Computed values

Ni (nickel) (Fm-3m), solute element Cd at the (111)-oriented free surface, unreconstructed, with the A step (close-packed, with a square microfacet), on the vicinal (557) surface with terraces 12.0 Å wide, one Cd per 7.3 Å of step, relative to Cd in place of a top-layer Ni atom in the terrace's middle; r²SCAN+rVV10 on rescaled PBEsol geometries (remark: not checked against measurements); E<sub>site</sub> (solute replacing Ni at the step edge) -0.39 eV; relative energy of the solute on a first-layer Ni lattice site at the base of the step 0.31 eV; site energy of the solute adsorbed at the step, with a bulk reservoir for the extra nickel atom -0.44 eV; site energy as a terrace adatom (extra Ni atom referenced to the bulk) 0.17 eV
a single Ir adatom at a B step (with a triangular microfacet), with Sn in every second site of its edge, of Ir(111); r²SCAN+rVV10 (remark: the adatom is metastable, as it's lower once it enters or rearranges the surface; the added element's arrangement is assumed); E<sub>step</sub> − E<sub>terrace</sub> (adatom at the lower step edge) -1.093 eV
cubic strontium titanium oxide, W<sub>i</sub>; DD-RSH-CAM (remark: a lower state may be missing; an unsure finite-size correction; this method missed its lab check on levels); ZPL for capture of a valence-band hole (initial charge state +5) 2.38 eV; lattice reorganization energy λ (h⁺ capture, initial q = +5) 0.98 eV; mean phonon energy of the q → q + 1 hole-capture transition with q = +5 67 meV; lower bound on the HR factor for hole capture at charge +5 14.6; classical activation barrier to radiationless hole capture at a centre of charge +5 0.50 eV; emission maximum assuming radiative hole capture by a center of charge +5 1.40 eV
adlayer of tmeda on Co/Si-terminated CoSi(100), 1.56 nm² cell, tmeda: tetramethylethylenediamine; optB88-vdW//rev-vdW-DF2 (remark: not checked against measurements); E<sub>ads</sub> per adsorbate at 0.6 nm⁻² (average, negative = bound) -2.12 eV; E<sub>ads</sub> per adsorbate at 1.3 nm⁻² (average, negative = bound) -1.77 eV; E<sub>ads</sub> per adsorbate at 2.6 nm⁻² (average, negative = bound) -1.64 eV
clean Ge(100)-p(2×2) with buckled dimers, surface Ge atom (bonded to 3 Ge, and to As of the adsorbate; 0.4 Å below the adsorbate-free surface's top heavy atom) beside reacted AsH3 (split into AsH2 (on Ge) and H (on Ge)), coverage 0.78 per nm²; PBEsol ΔSCF on r²SCAN+rVV10 geometries (remark: its lab check passed, but had no case like this; a 3p hole stands in for the 3d one; other products may be lower); Ge 3d5/2 binding energy (referenced to the vacuum level of the adsorbate-free surface, calibrated to one measured line) 33.59 eV; Ge 3d5/2 binding energy shift relative to the substrate peak -0.24 eV
AsH<sub>3</sub> adsorbed on Si-CH<sub>3</sub>-terminated a-SiO<sub>2</sub> (4.1 Si-CH<sub>3</sub> nm⁻²), coverage 0.69 per nm², intact; r²SCAN+rVV10 (remark: one small patch, and a learned potential made the glass); E<sub>def</sub>,surf 0.00 eV; molecular deformation energy on adsorption 0.00 eV; interaction energy between the distorted adsorbate and distorted surface -0.30 eV; E<sub>ads</sub>,nl (nonlocal dispersion part of the adsorption energy) -0.20 eV; change in zero-point vibrational energy on adsorption 0.03 eV; ω<sub>max</sub> of the adsorbate (harmonic) 2220 cm-1
adsorbed CH<sub>3</sub> on the (110) surface of tungsten, 1.14 nm² cell; rev-vdW-DF2; E<sub>ads</sub> per adsorbate at 12.3 nm⁻² (average, negative = bound) -1.72 eV
an isolated pair of neutral Be and Cl atoms, lowest electronic state found, positive if the Cl end is positive; scalar-relativistic r²SCAN; μ at 0.3 Å separation 2.96 D; μ at 0.35 Å separation -2.77 D; μ at 0.4 Å separation -2.40 D; μ at 0.45 Å separation -2.09 D; μ at 0.5 Å separation -1.84 D; μ at 0.6 Å separation -1.54 D
an isolated pair of neutral Ar and Ti atoms, lowest electronic state found, spin-unrestricted; scalar-relativistic r²SCAN; number of unpaired electrons (n<sub>α</sub> − n<sub>β</sub>) at r = 3 Å 4
amorphous In-Ga mixed oxide with a molar In-to-Ga ratio of 1:1, In atom (bonded to 5 O; 3.47 Å from the defect) at an O vacancy (charge +2; the missing O was bonded to 1 In and 2 Ga; nearest metals Ga at 2.3 Å, Ga at 2.3 Å, Ga at 2.6 Å, Ga at 2.8 Å and In at 3.1 Å); LAK on r²SCAN geometries (remark: such values missed their lab check, which had only other elements; a learned potential made the glass); ¹¹⁵In NMR quadrupolar coupling parameter C_Q 206 MHz
CsCl-type RuSi(110) with 15.6 O atoms per nm², deposited at random and annealed, mean of 2 samples, 96 Å² surface cell; DFT-r2SCAN (remark: not checked against measurements; a wider cell would probably scatter more); fraction of reflected electrons with conserved in-plane wavevector 0.73; interband reflection probability of electrons 0.30
reaction CH<sub>2</sub>CN* + O* → CHCN* + OH* on the Mo(110) surface; optB88-vdW//rev-vdW-DF2 (remark: the same calculation in rev-vdW-DF2 missed its lab check); ΔE‡ from the separately adsorbed reactants 1.73 eV
H-covered Si(001)-2×1, with one P atom just under the site, reaction GeH4(g) + H* → GeH3* + H2(g) (exchange with a surface group; the molecule's Ge atom gives one of its own H atoms to the leaving group, and takes the surface's) at a surface Si atom, 2.36 nm² cell; r²SCAN+rVV10 (remark: other bonds change too; the product isn't quite the equation's); ZPE correction to the reaction energy, separated reactants → separated products -0.17 eV
single N atom adsorbed on a suspended 2H-MoSe<sub>2</sub> monolayer; DFT-HSE06; preferred charge state when the Fermi level lies at the middle of the band gap 0.00 e; most positive stable charge state 1 e; lowest stable charge state -1 e
gas-phase dissociative ionization e⁻ + Ir(C5Me5) → Ir + C5Me5⁺ + 2 e⁻; PBE0-D3(BJ)//ωB97X-D3(BJ) (remark: not checked against measurements; includes a large, rough spin-orbit shift; a ground state's spin is unsure); thermochemical threshold at 0 K 9.71 eV
tetragonal Hf<sub>0.5</sub>Zr<sub>0.5</sub>O<sub>2</sub> (P42/nmc), clamped to the polar phase's (111) plane at -1% biaxial strain, in its own lowest orientation, one quasi-random Hf16Zr16O64 cell; DFT-r2SCAN (remark: the same calculation in r2SCAN+rVV10 missed its lab check; functionals disagree widely); mean static dielectric constant at fixed strain 118.4; static permittivity normal to the film at fixed strain, with its fourfold axis at about 55° to the film's normal 200.3; lowest eigenvalue of the clamped static dielectric tensor 17.4; median principal value of the static relative permittivity tensor, constant strain 58.8; largest principal static dielectric constant at fixed strain 278.9